First-principles data

[RPBE//r2SCAN+rVV10] initially bare amorphous InGaZnO4, after replacing 1.7 O per nm² by 2 Br each, removal of one surface atom as GaBr3(g), 1.16 nm² cell (remark: not checked against measurements; an upper bound; one patch of a glass that a learned potential made): removal energy (at the easiest site found, with any ligands taken from the surface) = 3.68 eV
[r2SCAN+rVV10] one-OH-one-H-per-dimer Si(100)-(2×1) with all OH on the same side of the row, after 0.8 nm⁻² of the OH is displaced by F, removal of one surface atom as SiF(g), 1.18 nm² surface cell (remark: not checked against measurements; an upper bound): removal energy (at the easiest site found, with any ligands taken from the surface) = 6.25 eV
[rev-vdW-DF2//r2SCAN+rVV10] initially bare monoclinic HfO2(-111), after adsorbing 5.3 HF per nm², removal of one surface atom as H2O(g), 1.31 nm² cell (remark: not checked against measurements; a rebuilt layer, which a real surface needn't reach; an upper bound): removal energy (at the easiest site found, with any ligands taken from the surface) = 1.25 eV
[HSE06//r2SCAN+rVV10] pristine monoclinic ZrO2(-111) slab after swapping 5.3 O atoms per nm² for 2 Cl atoms each, removal of one surface atom as ZrCl4(g), 1.33 nm² surface cell (remark: not checked against measurements; a rebuilt layer, which a real surface needn't reach; an upper bound): removal energy (at the easiest site found, with any ligands taken from the surface) = 0.55 eV
[r2SCAN+rVV10] fluorinated α-Al2O3(0001), with 15.3 bridging F per nm², after replacing 2.2 O per nm² by 2 F each, removal of one surface atom as AlF3(g), 1.37 nm² cell (remark: not checked against measurements; a rebuilt layer, which a real surface needn't reach; an upper bound): removal energy (at the easiest site found, with any ligands taken from the surface) = 3.46 eV
[RPBE//r2SCAN+rVV10] initially bare diamond(100), with symmetric dimers (2×1), after adsorbing 23.7 F per nm², removal of one surface atom as CF2(g), 1.01 nm² cell (remark: not checked against measurements; a rebuilt layer, which a real surface needn't reach; an upper bound; r2SCAN+rVV10's magnetism here may be an artefact): removal energy (at the easiest site found, with any ligands taken from the surface) = 2.00 eV
[r2SCAN+rVV10] mixed H/I-terminated Ge(111), made from the one-H-per-top-Ge-atom surface by replacing 0.8 H per nm² with I, removal of one surface atom as GeI(g), 1.25 nm² surface cell (remark: not checked against measurements; an upper bound): removal energy (at the easiest site found, with any ligands taken from the surface) = 5.12 eV
[r2SCAN+rVV10] initially clean Cu(111) after adsorption of 13.7 F atoms per nm², removal of one surface atom as Cu(g), 0.66 nm² surface cell (remark: not checked against measurements; a rebuilt layer, which a real surface needn't reach; an upper bound): removal energy (at the easiest site found, with any ligands taken from the surface) = 4.48 eV
[RPBE//r2SCAN+rVV10] initially bare W(110), after adsorbing 14.2 F per nm², removal of one surface atom as W(g), 0.85 nm² cell (remark: not checked against measurements; an upper bound): removal energy (at the easiest site found, with any ligands taken from the surface) = 7.08 eV
[r2SCAN+rVV10] Si0.5Ge0.5(100)-(2×1), with one Cl on each dimer atom, after adsorbing 6.5 O per nm², removal of one surface atom as SiO(g), 1.23 nm² cell (remark: not checked against measurements; a rebuilt layer, which a real surface needn't reach; an upper bound; one random arrangement of the alloy): removal energy (at the easiest site found, with any ligands taken from the surface) = 4.00 eV
[rev-vdW-DF2//r2SCAN+rVV10] initially bare Al(111), after adsorbing 4.8 F per nm², removal of one surface atom as AlF(g), 0.83 nm² cell (remark: not checked against measurements; a rebuilt layer, which a real surface needn't reach; an upper bound): removal energy (at the easiest site found, with any ligands taken from the surface) = 2.43 eV
[RPBE//r2SCAN+rVV10] reconstructed, initially bare β-Ga2O3(010) surface with 10.2 HBr/nm² adsorbed, removal of one surface atom as GaBr3(g), 1.37 nm² surface cell (remark: not checked against measurements; a rebuilt layer, which a real surface needn't reach; an upper bound): removal energy (at the easiest site found, with any ligands taken from the surface) = -0.56 eV
[HSE06//r2SCAN+rVV10] initially clean anatase TiO2(101) after substitution of 2.6 O atoms per nm², each by 2 Cl, removal of one surface atom as TiCl4(g), 1.16 nm² surface cell (remark: not checked against measurements; an upper bound): removal energy (at the easiest site found, with any ligands taken from the surface) = 4.74 eV
[RPBE//r2SCAN+rVV10] F-substituted 4H-SiC(0001):OH (initially one OH per top-layer Si, 3.1 OH nm⁻² replaced), removal of one surface atom as SiF(g), 0.98 nm² surface cell (remark: not checked against measurements; an upper bound; on the hexagonally stacked one of this polytype's two terraces; the starting surface has a lower form): removal energy (at the easiest site found, with any ligands taken from the surface) = 8.37 eV
[RPBE//r2SCAN+rVV10] (110) face of Mo carrying half a monolayer of O adatoms in threefold hollows with 2×1 periodicity, following adsorptive uptake of 14.3 Cl per nm², removal of one surface atom as MoO2Cl2(g), 1.12 nm² surface cell (remark: not checked against measurements; a rebuilt layer, which a real surface needn't reach; an upper bound): removal energy (at the easiest site found, with any ligands taken from the surface) = 1.44 eV
[r2SCAN+rVV10] initially clean Pt(111) after adsorption of 11.2 Br atoms per nm², removal of one surface atom as PtBr4(g), 0.80 nm² surface cell (remark: not checked against measurements; a rebuilt layer, which a real surface needn't reach; an upper bound; r2SCAN+rVV10's magnetism here may be an artefact): removal energy (at the easiest site found, with any ligands taken from the surface) = 3.25 eV
[RPBE//r2SCAN+rVV10] rearranged form of fluorinated wurtzite ZnO(10-10), with F, after adsorbing 6.0 HF per nm², removal of one surface atom as H2O(g), 1.34 nm² cell (remark: not checked against measurements; a rebuilt layer, which a real surface needn't reach; an upper bound): removal energy (at the easiest site found, with any ligands taken from the surface) = 1.38 eV
[r2SCAN+rVV10] pristine InP(110) after adsorption of 6.1 HF/nm², removal of one surface atom as PF3(g), 1.47 nm² surface cell (remark: not checked against measurements; an upper bound): removal energy (at the easiest site found, with any ligands taken from the surface) = 2.55 eV
[r2SCAN+rVV10] hydroxylated bixbyite In2O3(111), with 3.4 bridging OH per nm², after replacing 2.3 OH per nm² by Cl, removal of one surface atom as InCl3(g), 1.78 nm² cell (remark: not checked against measurements; an upper bound): removal energy (at the easiest site found, with any ligands taken from the surface) = 8.65 eV
[rev-vdW-DF2//r2SCAN+rVV10] restructured surface of fluorine-containing amorphous SiO2 following uptake of 5.5 HF per nm², removal of one surface atom as H2O(g), 1.45 nm² surface cell (remark: not checked against measurements; a rebuilt layer, which a real surface needn't reach; an upper bound; one patch of a glass that a learned potential made): removal energy (at the easiest site found, with any ligands taken from the surface) = 0.63 eV
[r2SCAN+rVV10] β-Si3N4(0001) (F: 6.0 nm⁻², NH: 6.0 nm⁻²) plus 2.7 adsorbed HF per nm², removal of one surface atom as NH3(g), 1.50 nm² surface cell (remark: not checked against measurements; a rebuilt layer, which a real surface needn't reach; an upper bound): removal energy (at the easiest site found, with any ligands taken from the surface) = 7.26 eV